Crystal & Symmetry & System & Theory & Remark & Result \\
\hline
sapphire (aluminum(III) oxide) & - & carbon on the aluminum site paired with germanium on the aluminum site & r2SCAN & C_Al–Ge_Al(-4) can rearrange into a lower defect; C_Al–Ge_Al(-4) has rearranged away from the named sites; the host may rearrange around C_Al–Ge_Al(-4); C_Al–Ge_Al(-4) may not be converged & metastable (−5/−4) CTL above the VBM 7.01 eV \\
dirubidium pentasulfide & P2$_1$2$_1$2$_1$, #19 & (0 1 1) facet, terminated by half a plane of S over Rb$_2$S$_2$, from the bulk band edges & HSE06 & - & ionization energy 4.93 eV \\